Simulation summary

r2SCAN+rVV10 gives the band of the torsion of OH2 bonded to La (mixed with the rock of OH2 bonded to La; one mode per cell) at the reacting site after the step La-O-H* + Hf(NMe2)4 → La-O-Hf(NMe2)3* + HNMe2 (earlier: LaCp3 binds at O-H and loses Cp as CpH, then H2O replaces the grafted group's Cp with OH, releasing CpH (twice)) on hydroxylated α-cristobalite SiO2(101) (single silanols, 4.9 OH/nm²) (in-plane cell area of 1.6 nm²) (remark: such values missed their lab check in r2SCAN+rVV10; other bonds also changed, which the equation doesn't show; the product may have lower forms) a harmonic wavenumber of 530 cm-1 and a harmonic wavenumber with D in place of H of 393 cm-1. r2SCAN on HSE06 geometries gives the (Cu_i + In_Hf) complex in m-HfO2 (charge -1, spin 1/2, about C1 symmetry, nucleus: In with 7 O at 2.16 to 2.34 Å and 1 Cu at 2.58 Å, part of the defect, 2.58 Å from the atom with the most spin) (remark: this charge is never the stable one; the isotropic part lacks core polarization) an isotropic ¹¹⁵In hyperfine coupling a of 38.6 MHz and an axial ¹¹⁵In hyperfine coupling b (A∥ = a + 2b) of -0.55 MHz.